Simulation summary

crystal & symmetry & system & functional & remark & result \\
\hline
the reaction CH3OH* → CH2OH* + H* on Ru(0001) precovered with 3.1 Me-amd per nm² & - & 1.59 nm² cell, Me-amd: N,N'-dimethylacetamidinate & harmonic transition-state theory on rev-vdW-DF2 & this method missed its lab check on clean surfaces' barriers & log10 k$_{fwd}$ (s⁻¹) at 200 °C 3.2; log10 k$_{fwd}$ (s⁻¹) at 300 °C 4.4; log10 k$_{fwd}$ (s⁻¹) at 400 °C 5.3; log10 of the site-normalized backward rate constant in s⁻¹ at unit coverages, 300 °C 4.1; common logarithm of the reaction probability per surface collision from the gas phase at 300 °C, layer blocking not included -8.6 \\
zircon-type hafnium silicate & - & Mn$_{\mathrm{Hf}}$, charge -1, spin 2, about C2v symmetry, nucleus: O with 1 Si at 1.63 Å, 1 Mn at 2.10 Å and 1 Hf at 2.21 Å, 2.1 Å from the atom with the most spin, mean of 2 alike & PBEsol on HSE06 geometries & - & ¹⁷O isotropic hyperfine coupling constant -9.91 MHz; ¹⁷O dipolar hyperfine coupling T (A∥ = a$_{iso}$ + 2T) -0.70 MHz; net unpaired spin inside the atomic Voronoi polyhedron 0.034 electrons \\
the reaction CH3CH2OH* → CH2CH2OH* + H* on Rh(111) precovered with 1.9 (MeCp) per nm² & - & 1.57 nm² cell & harmonic transition-state theory on r2SCAN+rVV10//rev-vdW-DF2 & the same calculation in rev-vdW-DF2 missed its lab check on clean surfaces' barriers; any barrier to entering the layer is left out; the slab's lower magnetic state isn't used & common logarithm of the reaction probability per surface collision from the gas phase at 300 °C, layer blocking not included -2.5 \\
hydroxylated m-ZrO$_{2}$(001) slab with 7.5 bridge-bonded OH per nm² of surface & - & Ti atom (in C9H21O3Ti; bonded to 3 O, and to 3 O of the surface) of the adsorbed product of the step O-H* + Ti(OiPr)4 → O-Ti(OiPr)3* + iPrOH, coverage 0.93 per nm² & HSE06 ΔSCF on r2SCAN+rVV10 geometries & not checked against measurements; the product may have lower forms; less sure for a transition metal in a compound & core-level Ti 2p3/2 binding-energy shift (relative to Ti bonded to 4 O in gaseous Ti(OiPr)4) 0.27 eV \\
Si–O bond cleavage in SiF$_{3}$-OSi(OH)$_{3}$ (a cluster model of SiO$_{2}$) by F⁻ in aqueous solution & - & 6 further explicit waters, etchant at 1 mol/L, associative path & PBE0-D3(BJ)/SMD//B3LYP-D4 & this method missed its lab check & Δ‡G at 25 °C (greatest increase from the reactants or any preceding local minimum) 33.0 kJ mol⁻¹; common logarithm of the transition-state theory (TST) rate per bond per second in 1 molar etchant at 25 °C 7.0 \\
polar orthorhombic hafnium oxide & Pca2$_{1}$ & C$_{\mathrm{O}}$-N$_{\mathrm{O}}$ complex, charge 0, spin 1/2, on the O site with 4 Hf at a mean 2.18 Å and the O site with 4 Hf at a mean 2.18 Å, about C1 symmetry, nucleus: Hf with 6 O at 2.03 to 2.38 Å and 1 C at 2.57 Å, 2.57 Å from the atom with the most spin & PBEsol on HSE06 geometries & the electron may be partly the host's own; the isotropic part lacks core polarization & Hf-177 isotropic HFCC 31.9 MHz; ¹⁷⁷Hf anisotropic hyperfine parameter b (A∥ = a + 2b) 6.21 MHz \\
cubic iridium & Fm-3m & kink in the step along [011] on the (100) surface, unreconstructed, from the vicinal (29 -5 3) surface with kinks 10.8 Å apart and terraces 9.8 Å wide, for the Ir atom with 9 neighbours within 3.25 Å & GGA-PBEsol & - & z − z$_{bulk}$ (z along the outward normal of the vicinal surface) 0.00 Å; average bond length change relative to bulk -0.7 %; ε$_{d}$ − E$_{F}$ (occupied states only) -3.16 eV \\
(101) face of α-cristobalite (SiO$_{2}$) bearing 4.9 single silanols (≡Si–OH) per square nanometre & - & reaction O-Sn(iPr)(NMe2)2* + NH3 → O-Sn(iPr)(NH2)(NMe2)* + HNMe2 (co-reactant's ligand exchange; following O-H* + Sn(iPr)(NMe2)3 → O-Sn(iPr)(NMe2)2* + HNMe2; the grafted Sn is bonded to one O of the surface), 1.63 nm² cell & r2SCAN+rVV10 & - & final length of the Sn-N bond formed in the reaction 2.04 Å; final length of the H-O bond formed in the reaction 1.00 Å \\
zinc-blende GaAs & F-43m & As on Ga's site next to interstitial H, net spin 0 μB at charge +1 and 1 μB at charge 0, in a metastable form at charge +1 & HISS & one charge is never the lowest (negative U); such values missed their lab check & vertical luminescence energy for conduction-band electron capture, initial defect charge +1 0.76 eV; vertical optical transition energy for electron ionization at q = 0 1.06 eV; vertical luminescence energy for valence-band hole capture, initial defect charge 0 0.66 eV; optical ionization energy (vertical) for hole detrapping from charge +1 0.96 eV \\
amorphous phase of Zr$_{2}$Al$_{2}$O$_{7}$ & - & reaction Zr-O + NH3 → Zr-NH2 + H-O of one molecule with one Zr-O bond, at one 2.03 Å bond picked for a low transition state and for a low product, with the attacked Zr bonded to 7 O, and the leaving O to 1 Al and 2 Zr at angles of 104° and 129° to the bond, before the molecule comes & r2SCAN+rVV10 & a learned potential made the glass & Bader charge on Zr at the site of attack 2.66 e; AIM charge on the departing oxygen atom -1.46 e \\
a bilayer of GaSe-type Ga2SeTe (Se-Ga-Ga-Te from the bottom) on SnSe2 with its upper layer shifted 7/12 of the cell's long diagonal from AbC CbbC stacking & - & sites lettered from the bottom, anions in capitals, strained to a common lattice, AbC AccA is at 1/3 & r2SCAN+rVV10 & not checked against measurements & energy relative to AbC AccA stacking 11.55 meV per unit cell; d$_{int}$ (distance between the layers' facing atomic planes) 3.263 Å; electrostatic potential step Δφ across the slab (vacuum above minus below) 381.7 mV \\
MoH2Cp2 adsorbed on Mo(110) precovered with 11.4 H per nm² & - & 1.75 nm² cell & RPBE//rev-vdW-DF2 & the same calculation in rev-vdW-DF2 missed its lab check on clean surfaces; an adsorbate's ring lies on the surface, and has nearly left its metal; an adsorbed state may be short-lived; it may split as it lands & weakening of adsorption relative to the clean surface (positive if weaker) 1.12 eV \\
sinoite (disilicon dinitride oxide) & - & Ni$_{\mathrm{Si}}$, net spin 4 μB at charge 0 and 3 μB at charge -1 & HSE06 + one-dimensional multiphonon theory & the spin is unsure; from an extrapolated curve; near or past the s-wave limit, so it only shows fast capture; such values missed their lab check badly, and real capture can be far faster & hole capture cross section by direct multiphonon emission at room temperature for the defect in charge state -1 4.1e-14 cm²; hole capture cross section by direct multiphonon emission at 150 K for the defect in charge state -1 7.6e-14 cm²; hole capture cross section by direct multiphonon emission at 450 K for the defect in charge state -1 3.1e-14 cm²; hole capture coefficient C$_{p}$ at room temperature by direct multiphonon capture, initial charge state -1 3.2e-07 cm³/s; local Arrhenius activation energy of the cross-section for capturing a hole at charge -1, near 300 K -0.02 eV \\
amorphous In-Ga-Zn oxide (In:Ga:Zn = 3:1:1) & - & O atom (bonded to 3 In; to 3 In and 1 Ga without the defect; 3.36 Å from the defect) at an O vacancy (charge 0; the missing O was bonded to 4 In; nearest metals In at 1.8 Å, In at 2.1 Å, In at 2.4 Å, In at 2.6 Å and In at 3.8 Å) & r²SCAN & such values missed their lab check; a learned potential made the glass & nuclear quadrupole coupling constant C_Q of ¹⁷O 3.27 MHz; η$_{Q}$ 0.89 \\
amorphous In-Ga oxide (In:Ga = 3:1) & - & O atom (bonded to 2 In and 1 Ga at 1.85 to 2.13 Å), defect-free, quenched sample 5 & r²SCAN & such values missed their lab check; a learned potential made the glass & nuclear quadrupole coupling constant C_Q of ¹⁷O 4.04 MHz; η$_{Q}$ 0.39 \\
wet-chemical oxidation of silicon by an aqueous NH$_{3}$/H$_{2}$O$_{2}$ mixture as modeled at the Si-Si bond of the SiH(SiH$_{3}$)F-SiH$_{3}$ cluster & - & 3 further explicit waters, etchant at 1 mol/L, its parts already together, multistep oxidation & ωB97M-V/C-PCM//B3LYP-D4 & this method missed its lab check; no saddle was found, so a constrained structure stands in for it & activation free energy ΔG‡ from the isolated reactants to TS1 at 25 °C (H transfer with formation of the Si-O bond) 38.0 kJ mol⁻¹ \\
vacuum-separated Hf$_{0.5}$Zr$_{0.5}$O$_{2}$ (100) slab containing 6 cation planes and constructed from the nonpolar orthorhombic structure (space group Pbcn) & - & indexed on a 4.9 × 5.7 × 5.2 Å cell, Hf and Zr in alternate planes, with 1 × (O replaced by NH) on each face per 30 Å² cell & r2SCAN+rVV10 & not checked against measurements; it may have no barrier to the lower form; only metastable & ⟨d$_{bond}$⟩ in cation layer 1 from the surface (both faces averaged) 2.064 Å; ⟨d$_{bond}$⟩ in cation layer 2 from the surface (both faces averaged) 2.130 Å; ⟨d$_{bond}$⟩ in cation layer 3 from the surface (both faces averaged) 2.091 Å \\
gaseous OsCl4 & - & name: osmium tetrachloride & binary-encounter-Bethe (BEB) theory on Hartree-Fock orbitals with an ωB97M-V threshold & not checked against measurements; a ground state's spin is unsure & rate coefficient for ionization by electron impact (Maxwell–Boltzmann distribution, k_BT_e = 2 eV) 2.4e-16 m³/s; rate coefficient for ionization by electron impact (Maxwell–Boltzmann distribution, k_BT_e = 3 eV) 2.4e-15 m³/s; rate coefficient for ionization by electron impact (Maxwell–Boltzmann distribution, k_BT_e = 5 eV) 1.8e-14 m³/s \\
tetragonal MgZnSe$_{2}$ & P-4m2 & Si$_{\mathrm{Zn}}$, an ordered alloy & r2SCAN+rVV10 with HSE06 band edges & - & E$_{ZPL}$ (hole capture, initial charge 0) 1.85 eV; lattice relaxation energy for hole capture by the 0 charge state 1.29 eV \\
Si$_{2}$H$_{6}$ adsorbed at the bare (0001) face of β-Si$_{3}$N$_{4}$ & - & coverage 0.67 per nm², intact & rev-vdW-DF2//r2SCAN+rVV10 & not checked against measurements; the surface is metastable, as it has a lower form; at best metastable, as a reacted form is lower in r2SCAN+rVV10 & binding energy to the surface (negative if bound) -1.07 eV \\
amorphous phase of Y$_{2}$Si$_{2}$O$_{7}$ & - & one Ne atom, at one cell's bottleneck, in a ring of 3 Y, 1 Si and 4 O atoms, centred 1.74 Å from the nearest atom of the undisturbed glass, closest contact Ne to O 2.27 Å, at the transition state & r2SCAN+rVV10 & a learned potential made the glass; bonds of the glass change & Bader topological charge of Ne -0.05 e; maximum displacement magnitude among the glass matrix atoms 0.58 Å; deformation energy of the glass 0.73 eV \\
surface F-transfer reaction Al(N(CH$_{3}$)$_{2}$)2* + ZrF$_{4}$* → Al(N(CH$_{3}$)$_{2}$)2F* + ZrF$_{3}$* on ZrAl$_{3}$(110) (D023 structure, Al-terminated) & - & - & optB88-vdW//rev-vdW-DF2 & the same calculation in rev-vdW-DF2 missed its lab check & E$_{a}$ relative to separately adsorbed reactants 0.83 eV \\
gaseous SnMe2(vinyl) & - & name: dimethyl(vinyl)tin & binary-encounter-Bethe (BEB) theory on G0W0 levels//ωB97X-D3(BJ) & this method missed its lab check & maximum total electron-impact ionization cross section 16.6 Å² \\
zincblende SiGe & F-43m & B$_{\mathrm{Ge}}$-V$_{\mathrm{Si}}$ complex, an ordered alloy, charge -1, C3v symmetry, local vibrational mode: the 2nd highest of 3, in a phonon gap & r²SCAN & its lab check passed, but had no case like this; the ground state's spin is unsure; a nearby empty level may soften the modes too much; another spin is lower in r2SCAN & harmonic vibrational frequency shift on substituting ¹⁰B for the defect's ¹¹B 5.0 cm-1 \\
a 3-atom Sb cluster on Si(100)-(2×1), with one H on each dimer atom & - & lowest heaped or upright form & r2SCAN+rVV10 & - & min. d(Sb–Sb), intracluster 2.70 Å; minimum distance to surface H atoms 2.89 Å; cluster net charge from Bader analysis 0.08 e; net spin magnetization of the cluster by Hirshfeld partitioning 0.7 μ_B; adhesion energy relative to the free cluster frozen in its supported geometry (positive = bound) 0.44 eV \\
amorphous phase of In$_{2}$O$_{3}$ & - & one H2 molecule & transition-state theory on PBE0-D3(BJ) on r2SCAN+rVV10 geometries & not checked against measurements; a learned potential made the glass; for the intact gas, which may also react with the glass; uncertain by an order of magnitude or more; a real film may be far more permeable; in some cells a lower path may be missing, or the barrier is only a lower bound for its path & log10 of the permeation coefficient in mol/(m·s·Pa) (low-pressure limit, 25 °C, median of 5 cells) -47.2; log10 of the permeation coefficient in mol/(m·s·Pa) (low-pressure limit, 200 °C, median of 5 cells) -34.7; log10 of the permeation coefficient in mol/(m·s·Pa) (low-pressure limit, 400 °C, median of 5 cells) -28.4 \\
shorted VN/PbZr$_{0.5}$Ti$_{0.5}$O$_{3}$/VN ferroelectric capacitor (tetragonal P4mm film, all layers (001)-oriented) & - & 17 cation planes thick, ending in (Zr,Ti)O2, ordered alloy, rock-salt VN strained to fit the film, abrupt single-domain model & r2SCAN+rVV10 & not checked against measurements; sensitive to spin; carriers spilled into the film in r2SCAN+rVV10, so barriers and fields reflect a pinned band edge, not the interface & out-of-plane electric field in the film (negative when opposite to the polarization) -2.5 MV/cm \\
amorphous In-Ga oxide (In:Ga = 1:2) & - & Ga atom (bonded to 4 O; 3.72 Å from the defect) at interstitial H (charge +1; as a hydroxyl; nearest metals Ga at 2.5 Å, Ga at 2.7 Å, Ga at 2.7 Å, In at 2.7 Å and Ga at 3.3 Å) & r²SCAN & such values missed their lab check; a learned potential made the glass & C_Q (e²qQ/h) of ⁷¹Ga -19.1 MHz; η$_{Q}$ 0.60 \\
Al(CH$_{2}$CHCH$_{2}$)Cl$_{2}$ on Al-terminated NiAl(100) & - & - & detailed balance with unit sticking on r2SCAN+rVV10//rev-vdW-DF2 & the same calculation in rev-vdW-DF2 missed its lab check on binding energies & log10(k$_{d}$/s⁻¹) for desorption at 200 °C -18.4; log10(k$_{d}$/s⁻¹) for desorption at 300 °C -11.8; log10(k$_{d}$/s⁻¹) for desorption at 400 °C -7.2 \\
a free-standing (001) film of 6 cation layers cut from monoclinic (P21/c) HfO2 & - & 2×1 cell, bare, doped with 1 Mg for Hf and 1 O vacancy per 53 Å² cell, dopants in the outermost cation layer & r2SCAN+rVV10 & not checked against measurements & mean doping-induced bond-vector change in cation layer 1 from the dopant-side face 0.69 Å; mean doping-induced bond-vector change in cation layer 2 from the dopant-side face 0.16 Å; mean doping-induced bond-vector change in cation layer 3 from the dopant-side face 0.05 Å; mean doping-induced bond-vector change in cation layer 4 from the dopant-side face 0.02 Å; mean doping-induced bond-vector change in cation layer 5 from the dopant-side face 0.01 Å; mean doping-induced bond-vector change in cation layer 6 from the dopant-side face 0.01 Å \\
amorphous indium gallium oxide with an atomic In:Ga ratio of 1:5 & - & O atom (bonded to 4 Ga; 3.71 Å from the defect) at an O vacancy holding two H (charge 0; as two H on metals; the missing O was bonded to 3 Ga; nearest metals Ga at 2.0 Å, Ga at 2.1 Å, Ga at 2.5 Å, Ga at 3.4 Å and In at 3.5 Å) & HSE06 on r2SCAN geometries & such values missed their lab check; a learned potential made the glass & nuclear quadrupole coupling constant C_Q of ¹⁷O 3.10 MHz \\
4H-silicon carbide & - & F$_{\mathrm{C}}$-Ge$_{\mathrm{Si}}$ complex, 4H polytype, charge -1, C1 symmetry, atom: the defect's F, with 1 Si as neighbours & PBEsol at r2SCAN's lattice & - & highest local vibrational mode (LVM) frequency with only this atom allowed to move 534 cm-1 \\